Computed values

## F/α-cristobalite SiO₂(101) at a coverage of 4.9 nm⁻², etch step (*O)2SiF2 + HF(g) + NH3(g) → (*O)SiF3 + *OH + NH3(g) (HF breaking the Si-O back bond, with NH3 as the proton's relay; once the site has reacted with 1 HF), 1.63 nm² surface cell
HSE06-D3(BJ)//r2SCAN+rVV10 results
calculated band gap of the thin slab before the reaction step, including surface states: 8.18 eV
position of the slab's highest filled level prior to reaction, with the vacuum level set to zero: -10.2 eV
slab conduction band minimum (CBM) including surface states, relative to vacuum, before reaction: -2.02 eV
calculated E_LUMO − E_HOMO of the reacted thin slab (surface states counted, any gas product removed): 7.94 eV
top of the slab's occupied states relative to vacuum at the end of the step, with any evolved gas removed: -9.91 eV
vacuum-aligned lowest unoccupied level of the product slab, free of gaseous products: -1.97 eV